Computed values

At the B3LYP-D4/C-PCM with no outer waters level, the [CuF(H2O)5]²⁺ complex in water (octahedral structure, 2S + 1 = 3) shows a Cu–F bond length of 1.867 Å, a length of the shortest Cu–OH₂ bond of 2.002 Å and a Cu–H2O bond length (max) of 2.024 Å.